First-principles data

Within r²SCAN, Heusler LaCu₂In is found to have an imaginary part of the dielectric constant due to interband transitions at 3 eV of 7.4 and an imaginary part of the dielectric constant due to interband transitions at 5 eV of 8.9. HfTiBiAs (#187) was studied in r²SCAN, where its imaginary part of the dielectric constant due to interband transitions at 3 eV equals 18 and its imaginary part of the dielectric constant due to interband transitions at 5 eV equals 10. TbPtGa (#62) was studied in r²SCAN, where its imaginary part of the dielectric constant due to interband transitions at 0.5 eV equals 69, its imaginary part of the dielectric constant due to interband transitions at 0.75 eV equals 60, its imaginary part of the dielectric constant due to interband transitions at 1 eV equals 42, its imaginary part of the dielectric constant due to interband transitions at 1.25 eV equals 26, its imaginary part of the dielectric constant due to interband transitions at 1.5 eV equals 16 and its imaginary part of the dielectric constant due to interband transitions at 2 eV equals 13. MgPdPt₆ (#123) was studied in r²SCAN, where its imaginary part of the dielectric constant due to interband transitions at 3 eV equals 11 and its imaginary part of the dielectric constant due to interband transitions at 5 eV equals 4.4. Within r²SCAN, CsCoOsP₂ (#119) is found to have an imaginary part of the dielectric constant due to interband transitions at 3 eV of 7.3 and an imaginary part of the dielectric constant due to interband transitions at 5 eV of 4.0. BaMg₃Ag (#11) was studied in r²SCAN, where its imaginary part of the dielectric constant due to interband transitions at 3 eV equals 6.3 and its imaginary part of the dielectric constant due to interband transitions at 5 eV equals 1.8. Mo₅N₆ (#193) was studied in r²SCAN, where its imaginary part of the dielectric constant due to interband transitions at 3 eV equals 13 and its imaginary part of the dielectric constant due to interband transitions at 5 eV equals 15. Within r2SCAN+U, Ca2CoO4 (Immm) is found to have an imaginary part of the dielectric constant due to interband transitions at 3 eV of 3.6 and an imaginary part of the dielectric constant due to interband transitions at 5 eV of 3.1. Within r²SCAN, YFe₄Zn (#216) is found to have an imaginary part of the dielectric constant due to interband transitions at 3 eV of 12 and an imaginary part of the dielectric constant due to interband transitions at 5 eV of 9.6. La₂Au₄ZnGe₃ (#115) was studied in r²SCAN, where its imaginary part of the dielectric constant due to interband transitions at 3 eV equals 12 and its imaginary part of the dielectric constant due to interband transitions at 5 eV equals 7.3. Within r²SCAN, Zr₄IrSi (#124) is found to have an imaginary part of the dielectric constant due to interband transitions at 0.5 eV of 89, an imaginary part of the dielectric constant due to interband transitions at 0.75 eV of 50, an imaginary part of the dielectric constant due to interband transitions at 1 eV of 38, an imaginary part of the dielectric constant due to interband transitions at 1.25 eV of 38, an imaginary part of the dielectric constant due to interband transitions at 1.5 eV of 27 and an imaginary part of the dielectric constant due to interband transitions at 2 eV of 20. Within r²SCAN, Mg₂Rh₃As (#166) is found to have an imaginary part of the dielectric constant due to interband transitions at 0.5 eV of 77, an imaginary part of the dielectric constant due to interband transitions at 0.75 eV of 50, an imaginary part of the dielectric constant due to interband transitions at 1 eV of 31, an imaginary part of the dielectric constant due to interband transitions at 1.25 eV of 26, an imaginary part of the dielectric constant due to interband transitions at 1.5 eV of 28 and an imaginary part of the dielectric constant due to interband transitions at 2 eV of 25. BaCa₃Pt (#107) was studied in r2SCAN+rVV10, where its imaginary part of the dielectric constant due to interband transitions at 3 eV equals 3.7 and its imaginary part of the dielectric constant due to interband transitions at 5 eV equals 2.9. Within r²SCAN, Y₃Rh₄Si₄ (#71) is found to have an imaginary part of the dielectric constant due to interband transitions at 0.5 eV of 88, an imaginary part of the dielectric constant due to interband transitions at 0.75 eV of 57, an imaginary part of the dielectric constant due to interband transitions at 1 eV of 45, an imaginary part of the dielectric constant due to interband transitions at 1.25 eV of 28, an imaginary part of the dielectric constant due to interband transitions at 1.5 eV of 20 and an imaginary part of the dielectric constant due to interband transitions at 2 eV of 13. Rh₃PdGe₄ (#6) was studied in r²SCAN, where its imaginary part of the dielectric constant due to interband transitions at 3 eV equals 17 and its imaginary part of the dielectric constant due to interband transitions at 5 eV equals 12. W2Ir2PtB5 (Imm2) was studied in r²SCAN, where its imaginary part of the dielectric constant due to interband transitions at 0.5 eV equals 63, its imaginary part of the dielectric constant due to interband transitions at 0.75 eV equals 47, its imaginary part of the dielectric constant due to interband transitions at 1 eV equals 36, its imaginary part of the dielectric constant due to interband transitions at 1.25 eV equals 28, its imaginary part of the dielectric constant due to interband transitions at 1.5 eV equals 26 and its imaginary part of the dielectric constant due to interband transitions at 2 eV equals 22.